Relaxed structures from a DFT study of an N vacancy near the interface of pseudomorphic Al0.5Ga0.5N on GaN(0001)

They can include metastable forms and reference structures, such as a clean host or a free molecule. Learned potentials proposed many of the starting structures, and made any amorphous part.

A periodic cell (Al40Ga120N159, charge -1), relaxed in HSE06:
319
Lattice="12.7344 0 0 0 11.0283 0 0 0 25.6158" pbc="T T T"
N 0.018 1.847 0.728
N 9.566 1.847 0.679
N 3.187 1.851 0.673
N 6.387 1.856 0.714
N 1.601 4.607 0.685
N 4.787 4.609 0.724
N 7.971 4.604 0.678
N 11.159 4.604 0.727
N 0.013 7.361 0.686
N 3.197 7.363 0.72
N 6.376 7.353 0.671
N 9.567 7.361 0.723
N 1.608 10.12 0.72
N 4.79 10.121 0.672
N 7.983 10.122 0.713
N 11.161 10.117 0.682
Ga 4.784 0.938 1.317
Ga 7.979 0.933 1.343
Ga 11.154 0.925 1.342
Ga 3.19 3.685 1.343
Ga 9.559 3.683 1.339
Ga 7.966 6.44 1.337
Ga 0.016 9.198 1.348
Ga 3.204 9.204 1.345
Ga 6.386 9.193 1.315
Ga 9.575 9.202 1.348
Ga 1.612 0.927 1.358
Ga 0.019 3.686 1.359
Ga 6.383 3.695 1.351
Ga 1.604 6.444 1.351
Ga 4.788 6.449 1.357
Ga 11.162 6.445 1.355
N 1.615 0.92 3.311
N 7.98 0.936 3.293
N 11.164 0.929 3.299
N 4.793 0.96 3.261
N 0.021 3.682 3.312
N 3.196 3.692 3.3
N 6.38 3.705 3.302
N 9.564 3.686 3.297
N 7.973 6.445 3.293
N 11.162 6.441 3.307
N 1.615 6.453 3.31
N 4.782 6.457 3.311
N 0.033 9.202 3.307
N 3.218 9.212 3.289
N 6.408 9.192 3.259
N 9.583 9.201 3.298
Ga 9.572 1.848 3.939
Ga 3.2 1.851 3.939
Ga 6.386 1.862 3.925
Ga 1.609 4.613 3.949
Ga 7.975 4.611 3.941
Ga 11.16 4.601 3.942
Ga 0.018 7.363 3.949
Ga 6.379 7.366 3.936
Ga 9.566 7.363 3.937
Ga 4.826 10.142 3.872
Ga 7.986 10.122 3.923
Ga 11.173 10.118 3.943
Ga 0.027 1.839 3.953
Ga 4.783 4.62 3.95
Ga 3.2 7.394 3.974
Ga 1.637 10.109 3.971
N 4.905 10.19 5.77
N 0.036 1.827 5.911
N 3.194 1.849 5.892
N 9.577 1.848 5.893
N 6.403 1.887 5.877
N 1.603 4.612 5.899
N 4.774 4.633 5.91
N 7.974 4.615 5.894
N 11.159 4.593 5.898
N 0.006 7.354 5.897
N 3.191 7.43 5.937
N 6.37 7.364 5.889
N 9.561 7.359 5.893
N 1.664 10.087 5.933
N 8.011 10.129 5.874
N 11.18 10.113 5.893
Ga 7.976 0.936 6.519
Ga 11.165 0.919 6.535
Ga 4.814 0.958 6.495
Ga 0.02 3.669 6.54
Ga 3.189 3.685 6.538
Ga 6.371 3.713 6.534
Ga 9.559 3.684 6.531
Ga 11.15 6.433 6.535
Ga 1.607 6.458 6.548
Ga 7.959 6.451 6.531
Ga 0.04 9.19 6.544
Ga 6.413 9.213 6.493
Ga 9.582 9.2 6.53
Ga 1.628 0.883 6.571
Ga 4.752 6.484 6.57
Ga 3.374 9.308 6.646
N 4.801 0.969 8.448
N 6.403 9.193 8.447
N 1.625 0.771 8.531
N 7.957 0.935 8.478
N 11.138 0.904 8.49
N 12.726 3.612 8.498
N 3.165 3.656 8.493
N 6.338 3.722 8.492
N 9.533 3.672 8.487
N 1.517 6.37 8.488
N 7.92 6.44 8.486
N 11.1 6.401 8.492
N 4.655 6.527 8.529
N 9.535 9.187 8.487
N 12.663 9.152 8.485
Ga 4.688 10.072 8.842
Ga 0.029 1.757 9.127
Ga 3.18 1.797 9.109
Ga 9.552 1.836 9.116
Ga 6.361 1.864 9.109
Ga 1.571 4.561 9.125
Ga 4.722 4.646 9.121
Ga 7.943 4.607 9.118
Ga 11.136 4.562 9.121
Ga 9.518 7.348 9.117
Ga 12.69 7.323 9.12
Ga 6.312 7.373 9.107
Ga 7.945 10.12 9.11
Ga 11.124 10.097 9.123
Ga 2.955 7.512 9.205
Ga 1.633 9.826 9.202
N 4.711 10.077 10.943
N 3.165 1.827 11.073
N 6.347 1.826 11.072
N 9.538 1.83 11.077
N 12.714 1.818 11.089
N 1.57 4.574 11.088
N 4.753 4.583 11.083
N 7.943 4.589 11.079
N 11.122 4.578 11.085
N 6.343 7.343 11.07
N 9.523 7.341 11.082
N 12.706 7.335 11.089
N 7.927 10.103 11.074
N 11.114 10.096 11.086
N 3.15 7.308 11.172
N 1.54 10.1 11.168
Ga 1.575 0.907 11.713
Ga 4.747 0.872 11.656
Ga 7.94 0.912 11.696
Ga 11.123 0.903 11.719
Ga 3.165 3.659 11.713
Ga 6.345 3.665 11.696
Ga 9.528 3.665 11.715
Ga 12.716 3.656 11.706
Ga 1.554 6.405 11.743
Ga 4.755 6.419 11.711
Ga 7.928 6.429 11.71
Ga 11.116 6.42 11.707
Ga 3.157 9.173 11.703
Ga 6.305 9.192 11.657
Ga 9.518 9.182 11.703
Ga 12.694 9.169 11.742
N 1.606 0.934 13.677
N 4.729 0.882 13.654
N 7.974 0.929 13.657
N 11.095 0.892 13.692
N 3.139 3.648 13.688
N 9.502 3.65 13.687
N 0.011 3.682 13.668
N 6.381 3.683 13.658
N 1.533 6.399 13.713
N 4.796 6.437 13.676
N 7.909 6.409 13.684
N 11.15 6.439 13.668
N 3.202 9.201 13.673
N 6.309 9.17 13.654
N 9.558 9.199 13.663
N 12.675 9.157 13.711
Al 3.173 1.825 14.254
Ga 6.348 1.826 14.258
Al 9.532 1.829 14.262
Ga 12.721 1.829 14.281
Al 1.574 4.579 14.27
Ga 4.764 4.586 14.276
Al 7.939 4.587 14.258
Ga 11.127 4.586 14.278
Ga 3.17 7.343 14.268
Ga 9.532 7.345 14.275
Al 12.71 7.338 14.277
Al 6.348 7.351 14.253
Ga 1.577 10.102 14.269
Al 4.757 10.101 14.257
Ga 7.933 10.101 14.26
Al 11.118 10.099 14.27
N 0.016 1.849 16.244
N 3.146 1.812 16.158
N 6.383 1.848 16.227
N 9.506 1.815 16.162
N 1.549 4.565 16.169
N 4.794 4.605 16.239
N 7.915 4.572 16.16
N 11.159 4.605 16.241
N 6.325 7.334 16.157
N 12.687 7.325 16.174
N 3.2 7.362 16.237
N 9.567 7.363 16.239
N 1.608 10.12 16.238
N 4.734 10.087 16.16
N 7.973 10.12 16.229
N 11.094 10.086 16.168
Al 1.589 0.916 16.793
Ga 4.758 0.908 16.799
Al 7.951 0.916 16.791
Ga 11.121 0.909 16.803
Ga 3.166 3.662 16.801
Al 6.362 3.672 16.793
Ga 9.529 3.666 16.8
Al 12.728 3.673 16.802
Ga 1.573 6.421 16.8
Al 4.77 6.433 16.791
Ga 7.937 6.424 16.798
Al 11.134 6.43 16.802
Al 3.178 9.188 16.792
Ga 6.347 9.182 16.8
Al 9.541 9.189 16.796
Ga 12.714 9.181 16.801
N 1.622 0.938 18.693
N 7.987 0.937 18.69
N 0.028 3.694 18.698
N 6.397 3.693 18.691
N 4.805 6.452 18.691
N 11.169 6.45 18.698
N 3.213 9.209 18.691
N 9.578 9.208 18.694
N 4.739 0.899 18.762
N 11.105 0.899 18.765
N 3.147 3.655 18.763
N 9.513 3.656 18.763
N 1.555 6.412 18.764
N 7.921 6.413 18.762
N 6.33 9.171 18.762
N 12.697 9.17 18.764
Ga 0.004 1.841 19.33
Al 3.174 1.833 19.329
Ga 6.371 1.841 19.329
Al 9.54 1.833 19.329
Al 1.582 4.59 19.33
Ga 4.779 4.599 19.327
Al 7.949 4.59 19.328
Ga 11.145 4.598 19.333
Al 6.357 7.348 19.328
Al 12.724 7.347 19.329
Ga 3.187 7.356 19.327
Ga 9.553 7.356 19.331
Ga 1.596 10.113 19.328
Al 4.765 10.105 19.328
Ga 7.962 10.113 19.33
Al 11.132 10.104 19.329
N 3.15 1.82 21.223
N 9.518 1.82 21.222
N 1.558 4.577 21.224
N 7.926 4.577 21.222
N 6.333 7.334 21.221
N 12.7 7.334 21.223
N 4.742 10.091 21.222
N 11.109 10.091 21.223
N 0.032 1.858 21.293
N 6.399 1.859 21.291
N 4.807 4.615 21.29
N 11.174 4.614 21.295
N 3.215 7.372 21.291
N 9.583 7.372 21.293
N 1.623 10.129 21.291
N 7.991 10.129 21.292
Al 1.599 0.924 21.862
Ga 4.767 0.916 21.86
Al 7.967 0.926 21.861
Ga 11.135 0.915 21.862
Al 0.008 3.681 21.865
Ga 3.175 3.674 21.861
Al 6.374 3.683 21.861
Ga 9.542 3.673 21.862
Ga 1.583 6.43 21.862
Al 4.782 6.439 21.86
Ga 7.951 6.43 21.86
Al 11.15 6.439 21.865
Al 3.19 9.196 21.861
Ga 6.359 9.187 21.859
Al 9.559 9.196 21.862
Ga 12.726 9.186 21.861
N 1.633 0.945 23.755
N 4.748 0.908 23.817
N 8.004 0.947 23.754
N 11.118 0.905 23.82
N 0.043 3.702 23.76
N 3.155 3.665 23.819
N 6.409 3.706 23.755
N 9.525 3.663 23.82
N 1.564 6.42 23.82
N 7.933 6.419 23.817
N 4.816 6.459 23.753
N 11.187 6.459 23.76
N 3.226 9.217 23.755
N 6.342 9.176 23.817
N 9.597 9.216 23.756
N 12.709 9.175 23.819
Ga 0.015 1.847 24.393
Al 3.185 1.845 24.395
Al 9.557 1.842 24.398
Ga 6.383 1.851 24.383
Al 1.595 4.601 24.403
Ga 4.787 4.606 24.391
Al 7.963 4.6 24.398
Ga 11.157 4.604 24.393
Al 0.006 7.357 24.403
Ga 3.196 7.361 24.389
Al 6.37 7.353 24.393
Ga 9.565 7.361 24.39
Ga 1.605 10.119 24.389
Al 4.78 10.114 24.393
Ga 7.976 10.12 24.383
Al 11.15 10.113 24.4

A periodic cell (Al40Ga120N159, charge -2, net moment 1 μB), relaxed in HSE06:
319
Lattice="12.7344 0 0 0 11.0283 0 0 0 25.6158" pbc="T T T"
N 0.012 1.84 0.722
N 3.184 1.843 0.666
N 6.384 1.848 0.711
N 9.561 1.841 0.677
N 1.596 4.595 0.673
N 4.784 4.598 0.714
N 7.967 4.598 0.676
N 11.154 4.598 0.724
N 6.375 7.349 0.663
N 0.004 7.356 0.674
N 3.193 7.354 0.71
N 9.562 7.356 0.721
N 1.603 10.113 0.712
N 4.787 10.114 0.664
N 7.978 10.116 0.711
N 11.154 10.111 0.678
Ga 4.779 0.929 1.32
Ga 7.974 0.926 1.349
Ga 11.149 0.918 1.345
Ga 3.186 3.677 1.34
Ga 9.554 3.677 1.343
Ga 1.594 6.433 1.337
Ga 4.789 6.439 1.346
Ga 7.961 6.435 1.341
Ga 0.011 9.191 1.347
Ga 3.199 9.196 1.341
Ga 6.379 9.187 1.319
Ga 1.608 0.92 1.357
Ga 0.015 3.679 1.358
Ga 6.379 3.687 1.353
Ga 11.157 6.439 1.357
Ga 9.569 9.197 1.355
N 1.609 0.913 3.302
N 4.786 0.947 3.258
N 7.974 0.926 3.295
N 11.156 0.92 3.298
N 0.012 3.673 3.305
N 3.191 3.683 3.29
N 6.377 3.692 3.299
N 9.558 3.679 3.297
N 1.595 6.435 3.282
N 4.789 6.44 3.286
N 7.968 6.438 3.293
N 11.153 6.435 3.304
N 0.023 9.194 3.297
N 3.209 9.197 3.275
N 6.398 9.185 3.258
N 9.573 9.196 3.301
Ga 3.194 1.843 3.941
Ga 6.377 1.85 3.932
Ga 9.565 1.84 3.946
Ga 1.603 4.602 3.946
Ga 7.968 4.604 3.946
Ga 11.155 4.595 3.946
Ga 0.013 7.357 3.948
Ga 3.193 7.363 3.938
Ga 6.371 7.361 3.942
Ga 9.559 7.356 3.944
Ga 4.81 10.128 3.888
Ga 7.972 10.112 3.938
Ga 0.021 1.83 3.954
Ga 4.779 4.61 3.95
Ga 1.632 10.098 3.972
Ga 11.168 10.109 3.952
N 4.872 10.172 5.78
N 0.025 1.82 5.904
N 3.189 1.843 5.886
N 9.569 1.843 5.896
N 6.395 1.874 5.877
N 1.593 4.591 5.89
N 4.774 4.614 5.904
N 7.968 4.611 5.896
N 11.152 4.591 5.899
N -0.001 7.352 5.891
N 3.18 7.354 5.861
N 6.362 7.362 5.89
N 9.554 7.356 5.896
N 1.65 10.083 5.915
N 7.99 10.119 5.886
N 11.171 10.106 5.898
Ga 4.8 0.936 6.506
Ga 7.966 0.929 6.528
Ga 11.16 0.913 6.539
Ga 0.013 3.661 6.543
Ga 3.184 3.675 6.539
Ga 6.366 3.701 6.539
Ga 9.554 3.682 6.536
Ga 1.603 6.442 6.536
Ga 11.149 6.435 6.54
Ga 7.949 6.452 6.537
Ga 6.373 9.214 6.523
Ga 9.57 9.198 6.54
Ga 1.624 0.874 6.569
Ga 4.742 6.471 6.561
Ga 0.047 9.19 6.558
Ga 3.336 9.219 6.678
N 4.811 1.008 8.448
N 1.611 0.817 8.52
N 7.958 0.939 8.487
N 11.133 0.908 8.494
N 12.714 3.617 8.499
N 3.165 3.663 8.494
N 6.349 3.73 8.495
N 9.533 3.681 8.492
N 1.499 6.347 8.472
N 11.104 6.419 8.497
N 4.67 6.509 8.518
N 7.919 6.457 8.492
N 6.351 9.219 8.474
N 9.532 9.198 8.496
N 12.704 9.178 8.496
Ga 4.585 10.118 8.917
Ga 0.024 1.766 9.124
Ga 3.181 1.801 9.11
Ga 9.552 1.839 9.119
Ga 6.366 1.875 9.115
Ga 1.568 4.559 9.122
Ga 4.726 4.648 9.119
Ga 7.944 4.622 9.119
Ga 11.139 4.578 9.12
Ga 12.713 7.346 9.114
Ga 6.298 7.391 9.109
Ga 9.52 7.359 9.119
Ga 2.954 7.539 9.122
Ga 7.923 10.12 9.116
Ga 11.143 10.098 9.121
Ga 1.751 9.862 9.216
N 4.755 10.1 11.043
N 3.174 1.836 11.083
N 6.357 1.841 11.084
N 9.544 1.837 11.083
N 12.718 1.829 11.094
N 1.575 4.582 11.09
N 4.76 4.591 11.088
N 7.95 4.599 11.084
N 11.126 4.587 11.088
N 3.162 7.323 11.149
N 9.53 7.349 11.088
N 12.713 7.344 11.09
N 6.352 7.353 11.079
N 7.941 10.11 11.085
N 11.122 10.104 11.09
N 1.544 10.114 11.208
Ga 1.583 0.918 11.719
Ga 4.759 0.89 11.683
Ga 7.946 0.919 11.699
Ga 11.131 0.909 11.717
Ga 3.171 3.667 11.711
Ga 6.352 3.677 11.698
Ga 9.534 3.673 11.713
Ga 12.722 3.666 11.704
Ga 1.573 6.423 11.724
Ga 4.755 6.434 11.703
Ga 7.933 6.438 11.71
Ga 11.127 6.43 11.703
Ga 3.172 9.185 11.694
Ga 6.326 9.199 11.686
Ga 9.53 9.191 11.701
Ga 12.706 9.179 11.739
N 1.612 0.947 13.692
N 4.737 0.9 13.684
N 7.98 0.935 13.666
N 11.101 0.897 13.697
N 0.016 3.689 13.671
N 3.145 3.658 13.695
N 6.389 3.692 13.665
N 9.509 3.655 13.691
N 1.54 6.406 13.709
N 4.804 6.444 13.679
N 7.918 6.414 13.69
N 11.156 6.445 13.67
N 3.208 9.204 13.685
N 6.328 9.17 13.686
N 9.567 9.205 13.669
N 12.678 9.161 13.72
Al 3.178 1.836 14.262
Ga 6.356 1.835 14.265
Al 9.539 1.834 14.261
Ga 12.726 1.837 14.28
Al 1.58 4.589 14.264
Ga 4.769 4.595 14.273
Al 7.946 4.593 14.258
Ga 11.133 4.593 14.275
Ga 3.176 7.35 14.263
Al 12.718 7.343 14.272
Al 6.356 7.353 14.259
Ga 9.54 7.352 14.273
Ga 1.584 10.107 14.259
Al 4.765 10.106 14.253
Ga 7.945 10.107 14.268
Al 11.126 10.104 14.269
N 3.149 1.819 16.168
N 9.511 1.819 16.165
N 0.018 1.854 16.247
N 6.391 1.854 16.237
N 1.552 4.57 16.169
N 4.799 4.608 16.243
N 7.92 4.576 16.163
N 11.163 4.61 16.243
N 6.33 7.334 16.166
N 12.692 7.328 16.175
N 3.205 7.364 16.24
N 9.572 7.368 16.241
N 1.611 10.124 16.239
N 4.74 10.091 16.164
N 7.981 10.126 16.239
N 11.099 10.091 16.172
Al 1.591 0.919 16.79
Ga 4.763 0.912 16.796
Al 7.957 0.921 16.792
Ga 11.125 0.913 16.801
Ga 3.17 3.668 16.799
Al 6.366 3.677 16.793
Ga 9.534 3.67 16.798
Al 12.732 3.677 16.798
Ga 1.578 6.425 16.796
Al 4.774 6.435 16.79
Ga 7.943 6.427 16.797
Al 11.139 6.434 16.799
Al 3.182 9.191 16.785
Ga 6.352 9.185 16.796
Al 9.547 9.192 16.796
Ga 12.72 9.184 16.795
N 1.623 0.939 18.692
N 7.991 0.939 18.693
N 0.03 3.696 18.697
N 6.4 3.695 18.692
N 4.808 6.453 18.692
N 11.172 6.451 18.697
N 3.215 9.21 18.689
N 9.581 9.209 18.695
N 4.742 0.901 18.762
N 11.107 0.901 18.765
N 3.149 3.658 18.764
N 9.516 3.657 18.763
N 1.557 6.414 18.763
N 7.925 6.414 18.763
N 6.334 9.172 18.762
N 12.699 9.171 18.763
Ga 0.006 1.842 19.326
Al 3.176 1.834 19.324
Ga 6.373 1.843 19.326
Al 9.543 1.835 19.328
Al 1.584 4.592 19.327
Ga 4.782 4.6 19.324
Al 7.951 4.591 19.326
Ga 11.147 4.599 19.33
Al 6.359 7.349 19.324
Al 12.726 7.349 19.325
Ga 3.189 7.357 19.322
Ga 9.556 7.356 19.328
Ga 1.598 10.113 19.322
Al 4.767 10.106 19.323
Ga 7.964 10.114 19.326
Al 11.135 10.105 19.326
N 3.15 1.819 21.218
N 9.518 1.819 21.221
N 1.557 4.575 21.22
N 7.926 4.575 21.22
N 6.334 7.332 21.218
N 12.7 7.332 21.22
N 4.742 10.09 21.217
N 11.109 10.09 21.22
N 0.031 1.857 21.29
N 6.4 1.857 21.289
N 4.808 4.613 21.287
N 11.174 4.613 21.292
N 3.215 7.371 21.287
N 9.583 7.371 21.291
N 1.623 10.128 21.287
N 7.992 10.128 21.29
Al 1.598 0.923 21.858
Ga 4.767 0.915 21.856
Al 7.967 0.924 21.859
Ga 11.135 0.914 21.86
Al 0.007 3.679 21.861
Ga 3.175 3.672 21.856
Al 6.374 3.681 21.858
Ga 9.542 3.671 21.861
Ga 1.583 6.428 21.857
Al 4.782 6.437 21.856
Ga 7.951 6.428 21.858
Al 11.15 6.437 21.862
Al 3.19 9.194 21.856
Ga 6.359 9.186 21.855
Al 9.559 9.194 21.86
Ga 12.726 9.185 21.857
N 1.631 0.942 23.749
N 4.816 6.455 23.747
N 3.224 9.213 23.748
N 4.747 0.904 23.811
N 8.002 0.943 23.751
N 11.115 0.901 23.817
N 0.04 3.697 23.754
N 3.154 3.66 23.811
N 6.409 3.701 23.75
N 9.523 3.658 23.817
N 1.561 6.415 23.813
N 7.932 6.415 23.813
N 11.183 6.455 23.755
N 6.341 9.173 23.811
N 9.595 9.212 23.753
N 12.706 9.172 23.813
Ga 0.012 1.842 24.392
Al 3.183 1.84 24.392
Ga 6.381 1.846 24.384
Al 9.555 1.838 24.399
Al 1.593 4.595 24.397
Ga 4.785 4.601 24.386
Al 7.961 4.596 24.398
Ga 11.154 4.6 24.393
Al 0.001 7.353 24.397
Ga 3.194 7.357 24.384
Al 6.37 7.35 24.389
Ga 9.562 7.357 24.391
Ga 1.603 10.115 24.385
Al 4.778 10.11 24.39
Ga 7.974 10.116 24.384
Al 11.147 10.109 24.399
